crystal  case  method  remark  ¹H Fermi contact hyperfine coupling [MHz]  A_min(¹H) (hyperfine principal value of smallest magnitude) [MHz]  intermediate-magnitude principal value of the ¹H hyperfine tensor [MHz]  ¹H hyperfine interaction along the principal axis of strongest coupling [MHz]
amorphous InGaZnO4 of low density (4.75 g/cm³)  H atom (neighbours Zn at 1.74 Å (which has 3 O); nearest O at 2.33 and 2.54 Å) with the most spin in its sphere at interstitial H (charge 0; as H on metal; nearest metals Zn at 1.7 Å, In at 2.6 Å, In at 2.8 Å, In at 3.0 Å and Ga at 3.2 Å)  LAK on r2SCAN geometries  a learned potential made the glass; the structure isn't a minimum in HSE06; this form is never the stable one in HSE06  996  993  997  998
amorphous oxide of Ga and Zn in the atomic ratio 1:1  H atom (neighbours Ga at 1.70 Å (which has 3 O), Ga at 1.73 Å (3 O); nearest O at 2.66 and 2.69 Å) at an O vacancy holding one H (charge 0; as H on metal; the missing O was bonded to 2 Ga and 1 Zn; nearest metals Ga at 1.8 Å, Ga at 2.0 Å, Zn at 2.4 Å, Ga at 3.6 Å and Ga at 3.7 Å)  LAK on r2SCAN geometries  not checked against measurements; a learned potential made the glass; this form is never the stable one in HSE06  71.7  64.1  65.2  85.7
amorphous In-Ga-Zn-O (In:Ga:Zn = 3:2:1)  H atom (neighbours In at 2.02 Å (which has 5 O), In at 2.16 Å (5 O), In at 2.32 Å (4 O); nearest O at 2.53 and 2.81 Å) at an O vacancy holding one H (charge 0; as H on metal; the missing O was bonded to 3 In; nearest metals In at 2.0 Å, In at 2.3 Å, In at 2.5 Å, In at 3.0 Å and In at 3.5 Å)  HSE06 on r2SCAN geometries  not checked against measurements; a learned potential made the glass; it may ionize in a larger cell; this form is never the stable one in HSE06  85  80.0  81.0  94.0
amorphous In-Ga oxide (In:Ga = 1:5)  H atom (neighbours Ga at 1.58 Å (which has 3 O), In at 2.10 Å (5 O); nearest O at 2.61 and 2.84 Å) at an O vacancy holding one H (charge 0; as H on metal; the missing O was bonded to 1 In and 2 Ga; nearest metals Ga at 1.8 Å, Ga at 2.0 Å, In at 2.1 Å, Ga at 3.6 Å and Ga at 3.6 Å)  r2SCAN  not checked against measurements; a learned potential made the glass; it may ionize in a larger cell; this form is never the stable one in HSE06  74.8  69.0  70.8  84.7